compound & symmetry & theory & wire-grid extinction ratio at 193 nm [dB] & wire-grid transmittance at 193 nm [%] \\
\hline
Br$_2$Mg$_2$Te & R3m & Meep, on r2SCAN with the gap of HSE06 & 35.3 & 22 \\